DFT results

At the r²SCAN level, LaY2ScP4 (Imma) (-0.75% biaxial strain in the (001) plane) shows an energy relative to the unstrained cell of 1.474 meV/atom and a mean in-plane stress, positive in tension of -1.324 GPa.
According to HSE, BeHgGeSe4 (I-4) has a theoretical band gap of 1.76 eV.
According to SevenNet-0 (machine-learned potential), VAu₃NaTe₄ (P-43m, #215) has a lowest optical phonon at the zone centre (negative if imaginary) of -42.78 cm⁻¹.
According to SevenNet-l3i5 (machine-learned potential), MoCo7 (P-6m2) (remark: without LO-TO splitting) has a highest zone-center phonon frequency of 312 cm⁻¹.
According to r²SCAN, GaIn₃As₂Sb₂ (Amm2, #38) ((010) in-plane biaxial strain of -2%) has a lattice constant a of 4.307 Å, a lattice constant b of 8.958 Å, a lattice constant c of 12.23 Å, a density of 5.685 g/cm³, a mean distance to the nearest neighbour of 2.609 Å and a shortest distance from In to its first shell of neighbours of 2.613 Å.
According to HSE06+D3(BJ), C₁₀H₁₈Br₂N₄Se₂Sn (P-1, #2) (remark: doubtful) has a mean electron effective mass of 2.30 electron masses.
According to LDA, AlRuTi₄C₂ (P-6m2, #187) (fixed Zr₄RuAlC₂ cell) has a density of states within about 0.2 eV of the Fermi level of 0.729 states/eV per atom.
According to r²SCAN, CoLa₂MgO₆ (R-3, #148) (under uniaxial strain of +1.6% in the [0001] direction) has a density of states within about 0.2 eV of the Fermi level of 0.567 states/eV per atom, a spin polarisation near the Fermi level of -100 % and a largest spin moment on one atom of 0.748 μB.
According to GGA-PBEsol, AlCoPt (Pnma, #62) (remark: without LO-TO splitting) has a highest zone-center phonon frequency of 329 cm⁻¹.
According to MS-PBEl, NiCr₃ (Pm-3n, #223) has a density of states within about 0.2 eV of the Fermi level of 1.396 states/eV per atom.
According to optPBE-vdW, BiSn₂AgNi₃ (Cm, #8) has a density of states within about 0.2 eV of the Fermi level of 0.534 states/eV per atom.
At the rSCAN level, Ca₂Sr₂Sb₂Se (I4/mmm, #139) (fixed Sr₂Ca₂Sb₂S cell) shows a hole mass (harmonic mean over directions) of 0.399 m_e.
According to r2SCAN+SOC, AlCu₆Zr (P4/mmm, #123) has a density of states within about 0.2 eV of the Fermi level of 0.518 states/eV per atom.
At the optPBE-vdW level, Zn₂Pt₂Sc (P4/mmm, #123) shows a formation energy of -0.71 eV per atom.
According to PET-OMat-S (machine-learned potential), cadmium tin phosphide chalcopyrite (applied [110]–[001] shear of +3.6%) has an energy relative to the unstrained cell of 4.370 meV/atom and a shear stress of 1.477 GPa.
At the SevenNet-0 (machine-learned potential) level, Cd₃Ru₂Y (P6/mmm, #191) (pressurized to 20 GPa) shows a volume of 17.8 Å³ per atom.
According to GGA-PBEsol, Co₅FeCr₆ (Immm, #71) has a net magnetic moment of 1.36 μB per atom.
At the MACE-MPA-0 (machine-learned potential) level, Sc5In3 (P63/mcm) shows a shear modulus (Hill average) of 34.18 GPa, a Young's modulus (Hill average) of 86.88 GPa, an energy relative to the P4/mmm structure of -13.81 meV/atom, a Poisson's ratio (Hill average) of 0.271, a longitudinal speed of sound in a polycrystal of 4.696 km/s and a transverse speed of sound in a polycrystal of 2.633 km/s.
At the r²SCAN level, V2Ta4C3N3 (P3m1) shows a volume of 10.4 Å³ per atom.
According to HSE, AlInPAs (P3m1, #156) (+3% axial strain along [1-100] at fixed cross-section) has a mean electron effective mass of 0.14 electron masses.
According to GGA-PBEsol, Bi₂NaLiTe₄ (P2/m, #10) has a mean electron effective mass of 0.14 electron masses.
At the r2SCAN+SOC level, RhIrV₂ (Cmmm, #65) (applied [100]–[001] shear of +3.6%) shows a density of states within about 0.2 eV of the Fermi level of 0.564 states/eV per atom.
At the GGA-PBEsol level, Pd₂PtCoSi₅ (P3m1, #156) (+3% axial strain along [0001] at fixed cross-section) shows a density of states within about 0.2 eV of the Fermi level of 0.371 states/eV per atom, an energy relative to the unstrained cell of 7.897 meV/atom and a uniaxial stress, positive in tension of 5.707 GPa.
According to HSE, NiZn2O4 (Imma) (-1.5% biaxial strain in the (010) plane) (remark: doubtful) has a theoretical band gap of 0.77 eV.